crystal & case & theory & remark & result \\
\hline
(101) surface of α-cristobalite SiO2 with 4.9 Q³ silanols/nm² & band of the O-H stretch of weakly hydrogen-bonded OH bonded to Ru and Si (one mode per cell) at the reacting site after the step Ru(chd)(CO)3 → Ru(chd)(CO)2* + CO (chd = 1,3-cyclohexadiene), slab model with a cell area of 1.6 nm² & GGA-PBEsol & the product may have lower forms & mean bond distance of the stretching bonds 0.989 Å \\
β-Si3N4(0001) with 6.0 NH2 and 6.0 NH per nm² & reaction N-SiH2(NEt2)* + NH2 → N-SiH(NH2)(NEt2)* + H (ligand's substitution by a radical; following N-H* + SiH2(NEt2)2 → N-SiH2(NEt2)* + HNEt2; the grafted Si is bonded to one NH of the surface), 1.50 nm² cell & transition-state theory on HSE06-D3(BJ)//r²SCAN+rVV10 & not checked against measurements; a barrierless path may exist; a higher saddle may lie on the way; a lower path may exist; an electron probably moves on adsorption; the surface has already gained unpaired spins & log10(k/s⁻¹) from the adsorbed state at 100 °C 5.9; log10(k/s⁻¹) from the adsorbed state at 200 °C 7.5; log10(k/s⁻¹) from the adsorbed state at 300 °C 8.5; log10(k/s⁻¹) from the adsorbed state at 400 °C 9.2 \\
interstitial H near the interface of amorphous Al2O3 on monolayer MoS2 & 6.5 Å into the amorphous Al2O3 from interface 1, bonded to 1 O at charge +1, bonded to 2 Al at charge -1 & HSE06+D3(BJ) & one site in one model; shallow levels aren't counted & stable charge state across the band gap of monolayer MoS2 1 e \\
Ru(10-10) with a terrace F coverage of 4.4 nm⁻² & etch step *RuF2 + *F → RuF3(g) (the Ru is an adatom, and takes F from the terrace), in-plane supercell area: 0.92 nm2 & RPBE//r²SCAN+rVV10 & not checked against measurements; its electronic state is in doubt; r2SCAN+rVV10's magnetism here may be an artefact & E_act 0.06 eV; activation energy of the reverse reaction, measured from the adsorbed products 0.02 eV \\
reaction Ni(CH2CHCH2)(Cp)* → Ni(CH2CHCH)(Cp)* + H* on Ni/Si-terminated NiSi(111) precovered with 2.6 Si per nm² & periodic surface cell of 1.16 square nanometres & harmonic transition-state theory on rev-vdW-DF2 & this method missed its lab check on clean surfaces' barriers; may be too fast, as any rise to the separated fragments isn't counted & log10(k_f/s⁻¹) at 200 °C 1.8; log10(k_f/s⁻¹) at 300 °C 3.8; log10(k_f/s⁻¹) at 400 °C 5.2 \\
an O vacancy with added N near the interface of amorphous HfO2 on amorphous InGaZn4O7 & 1.0 Å into the amorphous HfO2 from interface 1 & HISS & one site in one model; a metastable level in HSE06; includes a wider rearrangement of the stack; the same calculation in HSE06 missed its lab check & +5/+4 trap level above the valence band edge of amorphous InGaZn4O7 2.81 eV \\
Pca2₁ Hf0.25Zr0.75O2 with 12.5% Gd on cation sites, compensated by vacancies on 3.12% of O sites & zero external stress, random alloy modelled by one Zr21Hf7Gd4O62 SQS & HSE06 on r²SCAN+rVV10 geometries & not checked against measurements; the polar phase is strongly distorted; a more distorted form of the stress-free polar phase is lower; 4f levels left out & calculated E_gap (counting any defect levels) 5.19 eV \\
ferroelectric orthorhombic hafnia & zirconium incorporated on the hafnium sublattice paired with silicon incorporated on the hafnium sublattice (ZrHf–SiHf), q = +1, S = 1/2, approximately C1 symmetry & PBEsol on HSE06 geometries & the electron may be partly the host's own & net spin magnetization summed over all Hf sites -0.01 electrons; net spin magnetization summed over all O sites 1.02 electrons; net spin magnetization summed over all Si sites -0.01 electrons; net spin magnetization summed over all Zr sites 0.00 electrons \\
reaction Rh(CH2CHCHCH2)(Cp)* → Rh(cyclo[CCHCHCHCH])(CH2CHCHCH2)* + H* on Rh(111) precovered with 5.7 NH per nm² & periodic surface cell of 1.57 square nanometres & r²SCAN+rVV10//rev-vdW-DF2 & the same calculation in rev-vdW-DF2 missed its lab check on clean surfaces' barriers; the slab's lower magnetic state isn't used & transition-state energy referenced to the vapor-phase reactant -1.07 eV; transition-state energy relative to that on the clean surface, both referenced to the gas phase 1.67 eV \\
hydroxylated α-Al2O3(0001) (15.3 bridging OH/nm²) & N atom (bonded to 2 C and Al; accepting an H bond from O; one of 3 alike) of intact adsorbed Al(NMe2)3, 0.73 nm⁻² coverage & HSE06 ΔSCF on r²SCAN+rVV10 geometries & not checked against measurements & N 1s binding energy shift relative to N bonded to 2 C and Al in gas-phase Al(NMe2)3 -1.74 eV \\
partially F-terminated AlN(0001) (three F to every four top Al atoms) & surface Al atom (bonded to 3 N, and to N of the adsorbate; 1.7 Å below the adsorbate-free surface's top heavy atom) beside intact adsorbed pyridine, 1.00 nm⁻² coverage & r²SCAN on r²SCAN+rVV10 geometries & the slab has an unscreened polarization field; a bond of the surface opens & Bader atomic charge q(Al) in the electronic ground state 2.41 e; Al Bader charge (core-hole state, incl. hole charge) 2.69 e \\
EtCp adsorbed on Al-terminated Ni2Al3(10-11) & - & rev-vdW-DF2 & - & shortest adsorbate-to-substrate C–Al bond distance 2.04 Å; maximum C–C bond distance in the adsorbate 1.56 Å \\
TS geometry for migration of atomic hydrogen into Ti(0001) & hydrogen coverage 1.9 nm⁻², connecting the most favorable sites at most 2.15 Å and 2.15–4.3 Å beneath the surface & rev-vdW-DF2 & magnetic, but relaxed without spin & vertical position of H above the clean surface's outermost atoms -1.08 Å; r(H–nearest Ti) 1.82 Å; net charge on hydrogen (Bader partitioning) -0.75 e \\
clean aluminum (111) surface & ordered monolayer of the carboxylic acid C9H18O2 (R-COOH → RCOO* + ½ H2, R = octyl), packing density 3.63 molecules/nm², 1 per supercell & rev-vdW-DF2 & this kind of calculation missed its lab check; such changes were mostly too negative; a thicker slab binds a little more weakly & work function change upon coating -1.49 eV \\
Sn substituting for one Si atom at a depth of 0.5 Å in Si/Ti-terminated C54-TiSi2(131) & unit cell with a < b < c & rev-vdW-DF2 & this method missed its lab check on pure metals & impurity formation energy E_form for Sn in place of Si, relative to the elemental solids α-Sn and Si 0.34 eV; segregation energy relative to the equivalent site 4.6 Å below the surface (negative if this site is favored) -0.95 eV \\
a-In-Ga-O (cation ratio In:Ga = 1:2) & O atom (bonded to 1 In and 2 Ga; 3.62 Å from the defect) at an O vacancy (charge 0; the missing O was bonded to 3 Ga; nearest metals Ga at 1.5 Å, Ga at 1.6 Å, Ga at 2.6 Å, In at 3.1 Å and Ga at 3.4 Å) & r²SCAN & not checked against measurements; a learned potential made the glass; with the core hole its sign may differ & initial-state contribution to the O 1s binding energy shift from the average over O atoms in the defect-free film 0.17 eV; initial-state chemical shift of the O 1s XPS binding energy from the same atom's defect-free value -0.12 eV \\
amorphous indium gallium zinc oxide with an atomic ratio of In:Ga:Zn = 2:3:1 & O atom (bonded to 1 In and 2 Ga; 2.71 Å from the defect) at an O vacancy holding one H (charge +1; as H on metal; the missing O was bonded to 2 Ga and 1 Zn; nearest metals Ga at 1.7 Å, Ga at 1.7 Å, Zn at 2.6 Å, Ga at 3.5 Å and Zn at 3.5 Å) & HSE06 on r²SCAN geometries & such values missed their lab check; a learned potential made the glass; includes a lasting rearrangement of the glass & ¹⁷O NMR quadrupolar coupling parameter C_Q 5.01 MHz \\
Sb_4 on unpassivated Ge(100) p(2×2) (buckled-dimer reconstruction) & lowest-energy geometry found, no chemical reaction with the support & rev-vdW-DF2 & the same calculation in r2SCAN+rVV10 missed its lab check & E_b/n relative to isolated gas-phase atoms (positive = bound) 3.21 eV; fragmentation energy, N → 2 + 2 atoms, both fragments adsorbed 0.17 eV \\
amorphous In-Ga-Zn oxide (In:Ga:Zn = 1:4:1) & O atom (bonded to 1 In, 1 Ga and 1 Zn; 2.74 Å from the defect) at an O vacancy holding one H (charge +1; as H on metal; the missing O was bonded to 1 In, 1 Ga and 1 Zn; nearest metals Ga at 1.9 Å, In at 2.1 Å, Zn at 2.2 Å, Ga at 3.5 Å and Zn at 3.6 Å) & r²SCAN & such values missed their lab check; a learned potential made the glass & ¹⁷O NMR quadrupolar coupling parameter C_Q 4.88 MHz; quadrupolar asymmetry 0.66 \\
glassy GeSe2 & one triplet O2 molecule, static structure, most stable location in one simulation box, center-to-nearest-atom distance in undisturbed glass: 3.61 Å, shortest contact: O···Se 3.49 Å & r²SCAN+rVV10 & a learned potential made the glass; the search can miss sites where the gas takes an electron or reacts & overall charge on the molecule by Bader partitioning -0.05 e; on-molecule spin as a fraction of the free-molecule spin (S/S_free) 0.99; intramolecular bond length 1.226 Å; maximum atomic displacement of the glass 0.09 Å; host strain energy 0.00 eV \\
reaction Ir(CH2CH)(acac)* → Ir(acac)* + CH2CH* on Ir(100) & acac: acetylacetonate & r²SCAN+rVV10//rev-vdW-DF2 & the same calculation in rev-vdW-DF2 missed its lab check & energy barrier for the surface reaction from the adsorbed initial state 0.78 eV \\
H-saturated 4H-SiC(000-1) (one H on each topmost C) after 8.1 H/nm² of adsorption & in-plane supercell area: 0.98 nm2 & r²SCAN+rVV10 & a rebuilt layer, which a real surface needn't reach; from a provisional projection; on the hexagonally stacked one of this polytype's two terraces & average C-Si back-bond ICOHP before surface modification (bonds that stay intact, surface C that receives 1 added H) -7.23 eV; final-state average ICOHP of the unbroken back bonds to Si of surface C atoms having 1 added H neighbours -7.35 eV \\
amorphous HfO2 layer between (001)-oriented TaN electrodes with an additional 4.8 oxygen atoms per square nanometre & O vacancy (2.0 Å into the amorphous HfO2 from the electrode's outer plane; nearest its centre are N at 0.1 Å, Ta at 1.9 Å and Hf at 2.1 Å) in a stack & PBEsol on r²SCAN geometries & atoms' shifts narrowly missed their lab check; one small model of the interface; the stack has a lower, rebuilt form; includes a wider rearrangement of the stack; atoms move off their sites & N 1s ΔBE due to the defect (initial state, single atom, r = 0.1 Å from the defect centre) -1.45 eV; Ta 4f ΔBE due to the defect (initial state, single atom, r = 1.9 Å from the defect centre) -0.07 eV; Hf 4f ΔBE due to the defect (initial state, single atom, r = 2.1 Å from the defect centre) -0.05 eV; Hf 4f ΔBE due to the defect (initial state, single atom, r = 2.2 Å from the defect centre) -0.29 eV; O 1s ΔBE due to the defect (initial state, single atom, r = 2.6 Å from the defect centre) 0.08 eV; N 1s ΔBE due to the defect (initial state, single atom, r = 2.7 Å from the defect centre) 0.01 eV \\
rock-salt MgO with 2 Zr for Mg and 4 Li for Mg in 16 formula units & lowest arrangement found, stress-free, space group C2/m, pseudocubic axes a ≤ b ≤ c, single domain at 0 K and fixed strain & DFT-LDA & the same calculation in r2SCAN+rVV10 missed its lab check; r2SCAN+rVV10 misses the rise in permittivity seen in real (Be,Mg)O films & orientationally averaged static dielectric constant 13.3; ε_a(0) 13.5; static relative permittivity along the b axis 13.2; total (ionic + electronic) dielectric constant in the c direction 13.2 \\
a-Ga-Zn-O (cation ratio Ga:Zn = 1:2) & Zn atom (bonded to 4 O; 2.86 Å from the defect) at interstitial H (charge -1; as H on metal; nearest metals Ga at 1.6 Å, Zn at 2.9 Å, Zn at 3.1 Å, Ga at 3.2 Å and Zn at 3.4 Å) & r²SCAN & not checked against measurements; a learned potential made the glass; usually not the lowest form at this charge; without the cell's charged background, about 0.2 eV higher per unit of positive charge; with the core hole its sign may differ & initial-state contribution to the Zn 1s binding energy shift from the average over Zn atoms in the defect-free film -0.14 eV; initial-state chemical shift of the Zn 1s XPS binding energy from the same atom's defect-free value 0.08 eV \\
a free-standing (010) film of 6 cation layers cut from monoclinic (P21/c) ZrO2 & with 2 H2O taken up on each face per 27 Å² cell & r²SCAN+rVV10 & not checked against measurements & avg. cation Bader charge, cation layer no. 1 from surface, avg. of both faces 2.70 e; avg. cation Bader charge, cation layer no. 2 from surface, avg. of both faces 2.67 e; avg. cation Bader charge, cation layer no. 3 from surface, avg. of both faces 2.67 e \\
gaseous PtMe2(PMe3) & name: dimethyl(trimethylphosphine)platinum & r²SCAN-D4//ωB97X-D3(BJ) & not checked against measurements & first vertical ionization energy 7.55 eV; IP_ad 6.88 eV; E(neutral) − E(anion) with both at the neutral equilibrium geometry 0.23 eV; electron affinity (adiabatic) 0.45 eV; anion vertical electron detachment energy (VEDE) 0.69 eV \\
gallium nitride & gallium vacancy paired with calcium incorporated on the gallium sublattice (VGa–CaGa), spin magnetic moments of 2 and 1 μB in charge states -2 and -3, respectively & DD-r²SCAN & one charge is never the lowest (negative U); the pair isn't bound at some charges; such values missed their lab check & relaxation energy in charge state -2, from the equilibrium geometry of charge state -3 0.57 eV; S_HR in charge state -2, from the geometry of charge state -3 13; accepting-mode phonon energy ħΩ for charge state -2, along the -2/-3 configuration coordinate 36 meV; relaxation energy in charge state -3, from the equilibrium geometry of charge state -2 0.65 eV; S_HR in charge state -3, from the geometry of charge state -2 15; accepting-mode phonon energy ħΩ for charge state -3, along the -2/-3 configuration coordinate 39 meV \\
aqueous cleavage of the Si-H bond of SiH(NH2)2-H (a cluster model of hydrogen-rich nitride or polysilazane) by water & alt. to lowest path found, associative mechanism, pure H₂O, 3 additional explicit H₂O & ωB97M-V/SMD//B3LYP-D4 & this method missed its lab check & ΔG‡ at 25 °C (maximum rise in G from the reactants or any prior minimum) 83.7 kJ mol⁻¹ \\
initially adsorbate-free Si(111)-(2×2) with adatoms and rest atoms, bearing 5.9 adsorbed HBr per nm² & in-plane supercell area: 1.53 nm2 & r²SCAN+rVV10 & a rebuilt layer, which a real surface needn't reach; this method missed its lab check on level shifts & vacuum level offset between the modified and unmodified surfaces (modified minus unmodified), referenced to the bulk-like region of the slab 0.43 eV \\
the gas-phase dissociative electron attachment e⁻ + WClBr4 → WClBr3⁻ + Br & - & CCSD(T)//ωB97X-D3(BJ) & not checked against measurements; a large triples correction & thermochemical threshold E_th(0 K) -0.34 eV \\
the aqueous cleavage of the Si-N bond of SiF3-NHSi(OH)3 (a cluster model of silicon nitride) by H3PO4 & 3 further explicit waters, etchant at 1 mol/L, an alternative to the lowest path found, associative path & r²SCAN-D4/SMD//B3LYP-D4 & this method missed its lab check; rough, as a constrained structure stands in for a saddle; the vibrations don't confirm a saddle; ωB97M-V's Si-N barriers are far below those from measured etch rates & ΔG‡ at 25 °C (maximum rise in G from the reactants or any prior minimum) 38.3 kJ mol⁻¹ \\